Computed values

Task: estimate the rev-vdW-DF2//r2SCAN+rVV10 result for a neutral Bi atom on Si's site in clean Si(001)-2×1 at an in-plane strain of +3.0% (2.51 nm² cell) (remark: r2SCAN+rVV10 missed its lab check; a bare dimer is flat rather than buckled in some state; on this stretched face a flat dimer may be lower; the reference has a trapped carrier, so it depends on that one's depth).
Answer: layer-9-to-layer-2 segregation energy, negative values favour segregation -0.65 eV, energy of the atom in the third layer between the dimer rows relative to the ninth layer -0.49 eV, segregation energy from the ninth to the fourth atomic layer (between the dimer rows), negative if favourable -0.43 eV and E<sub>seg</sub>, 9th → 6th layer (negative if favorable) -0.12 eV

Task: estimate the RPBE//r2SCAN+rVV10 result for a neutral Ge atom on Si's site in clean Si(001)-2×1, strained by +3.0% in its plane (2.51 nm² cell) (remark: r2SCAN+rVV10 missed its lab check).
Answer: layer-9-to-layer-2 segregation energy, negative values favour segregation 0.00 eV